When a sheet of Sn2S3Se (Pm) (1 layer) is calculated with PBE+D3(BJ) (remark: doubtful), the VBM depth below vacuum is 6.2 eV.

We ran GGA-PBE on a neutral vacancy on the S sublattice in a sheet of ordered Sn$_{0.5}$Ge$_{0.5}$S$_{2}$ (calculated in a cell of 24 atoms) (remark: doubtful) and found that its VBM depth below vacuum is 5.8 eV.